formula	case	method	remark	initial-state In 1s core-level binding energy shift relative to the In average in the defect-free film [eV]	ΔE$_B$(In 1s, initial state) with respect to the same site in the defect-free cell [eV]
amorphous In-Zn mixed oxide with a molar In-to-Zn ratio of 2:1	In atom (bonded to 5 O; 3.59 Å from the defect) at interstitial H (charge -1; as a hydroxyl; nearest metals Zn at 2.4 Å, In at 2.5 Å, Zn at 2.6 Å, In at 2.8 Å and In at 3.1 Å)	DFT-r2SCAN	not checked against measurements; a learned potential made the glass; metals trap two of the electrons, and in HSE06 such forms are almost never as stable as charge +1; includes a lasting rearrangement of the glass; without the cell's charged background, about 0.2 eV higher per unit of positive charge; with the core hole its sign may differ	-0.21	-0.22